When HfZrCN (P-6m2, #187) (-3% biaxial strain in the (0001) plane, other dimensions held) is calculated with DFT (PBE), the average nearest-neighbour interatomic distance is 2.247 angstrom, the shortest bond length from C to its first coordination sphere is 2.228 angstrom and the maximum distance from C to its first-shell neighbors is 2.298 angstrom.